Formula & Symmetry & Theory & Result & experiment \\
\hline
Na2PdTe2 & Cmc21 & DFT-HSE06 & formation energy -0.84 eV per atom & - \\
orthorhombic CaMnF$_{4}$ & Cmc2$_{1}$ & DFT-PBE & calculated least direct gap 2.41 eV & - \\
rock-salt rubidium chloride & Fm-3m & DFT-r2SCAN & shear modulus 8 GPa; Young's modulus 21 GPa & shear modulus = 7.8 GPa, Young's modulus = 21 GPa (cubic, polycrystal, 293 K) \\
monoclinic NaLi$_{4}$AuO$_{4}$ & C2/m & DFT-r2SCAN & net magnetic moment 0.00 μB per atom & - \\